First-principles data

Within rev-vdW-DF2, Al(CH3CH(CH2)CH3)2(CH3O) adsorbed on Al-terminated Al3Ta(110) (remark: a bond is so stretched that an adsorbate may be little more than its pieces; some starts fell apart, so it may be short-lived) is found to have a change in zero-point energy upon adsorption of -0.01 eV, a Bader net charge Q$_{ads}$ of -1.02 e, a ΔΦ (after minus before adsorption) at one adsorbate per 1.86 nm² of -0.37 eV and a highest harmonic vibrational frequency of the adsorbate of 3015 cm-1.
Within rev-vdW-DF2, N2H4 adsorbed on Ru(10-15) is found to have a change in zero-point energy upon adsorption of 0.07 eV, a Bader net charge Q$_{ads}$ of 0.17 e, a ΔΦ (after minus before adsorption) at one adsorbate per 1.35 nm² of -0.98 eV and a highest harmonic vibrational frequency of the adsorbate of 3413 cm-1.
Within rev-vdW-DF2, CH$_3$CH(CH$_3$)CH(CH$_3$)CH$_3$ adsorbed on CsCl-type RuSi(110) with Ru/Si termination is found to have a change in zero-point energy upon adsorption of -0.04 eV, a Bader net charge Q$_{ads}$ of 0.00 e, a ΔΦ (after minus before adsorption) at one adsorbate per 0.97 nm² of -0.62 eV and a highest harmonic vibrational frequency of the adsorbate of 3020 cm-1.
Within rev-vdW-DF2, BHCl$_2$_ads on molybdenum (321) (remark: some starts fell apart, so it may be short-lived) is found to have a change in zero-point energy upon adsorption of -0.01 eV, a Bader net charge Q$_{ads}$ of -0.95 e, a ΔΦ (after minus before adsorption) at one adsorbate per 1.11 nm² of -0.02 eV and a highest harmonic vibrational frequency of the adsorbate of 2004 cm-1.
adsorbed TiCl$_3$ on Si–Ti-terminated C54-TiSi$_2$(131) (lattice constants ordered a < b < c) was studied in rev-vdW-DF2, where its change in zero-point energy upon adsorption equals 0.03 eV, its Bader net charge Q$_{ads}$ equals -0.28 e, its ΔΦ (after minus before adsorption) at one adsorbate per 1.11 nm² equals 0.54 eV and its highest harmonic vibrational frequency of the adsorbate equals 404 cm-1.
Within rev-vdW-DF2, Al(EtCp) adsorbed on Al/Ni-terminated NiAl(110) is found to have a change in zero-point energy upon adsorption of 0.04 eV, a Bader net charge Q$_{ads}$ of 0.79 e, a ΔΦ (after minus before adsorption) at one adsorbate per 0.94 nm² of -0.99 eV and a highest harmonic vibrational frequency of the adsorbate of 3151 cm-1.
Within rev-vdW-DF2, AlHCl$_2$_ads on iridium (111) (remark: a bond is so stretched that an adsorbate may be little more than its pieces) is found to have a change in zero-point energy upon adsorption of 0.04 eV, a Bader net charge Q$_{ads}$ of 0.65 e, a ΔΦ (after minus before adsorption) at one adsorbate per 1.03 nm² of 0.18 eV and a highest harmonic vibrational frequency of the adsorbate of 2000 cm-1.
SiH3CH3 adsorbed on Si/Ti-terminated Ti5Si3(0001) was studied in rev-vdW-DF2 (remark: the program warned about an electronic state), where its change in zero-point energy upon adsorption equals 0 eV, its ΔΦ (after minus before adsorption) at one adsorbate per 1.44 nm² equals -0.02 eV and its highest harmonic vibrational frequency of the adsorbate equals 3024 cm-1.
Within rev-vdW-DF2, CH2NH adsorbed on Al/Co-terminated CoAl(110) is found to have a change in zero-point energy upon adsorption of 0.03 eV, a Bader net charge Q$_{ads}$ of -0.92 e, a ΔΦ (after minus before adsorption) at one adsorbate per 0.91 nm² of -0.68 eV and a highest harmonic vibrational frequency of the adsorbate of 3360 cm-1.
Within rev-vdW-DF2, C2H6 adsorbed on Si-terminated IrSi(011) (axes b < a < c) is found to have a change in zero-point energy upon adsorption of 0.01 eV, a Bader net charge Q$_{ads}$ of -0.02 e, a ΔΦ (after minus before adsorption) at one adsorbate per 1.57 nm² of -0.08 eV and a highest harmonic vibrational frequency of the adsorbate of 3002 cm-1.
CH3OH adsorbed on Si-terminated MnP-type RhSi(011) (axes b < a < c) was studied in rev-vdW-DF2, where its change in zero-point energy upon adsorption equals 0.05 eV, its Bader net charge Q$_{ads}$ equals -0.07 e, its ΔΦ (after minus before adsorption) at one adsorbate per 1.58 nm² equals -0.58 eV and its highest harmonic vibrational frequency of the adsorbate equals 3324 cm-1.
AlCl₂I on Al/Rh-terminated RhAl(110) was studied in rev-vdW-DF2 (remark: a pose with a barely broken bond is lower; some starts fell apart, so it may be short-lived), where its change in zero-point energy upon adsorption equals 0 eV, its Bader net charge Q$_{ads}$ equals 0.02 e, its ΔΦ (after minus before adsorption) at one adsorbate per 1.01 nm² equals 0.38 eV and its highest harmonic vibrational frequency of the adsorbate equals 522 cm-1.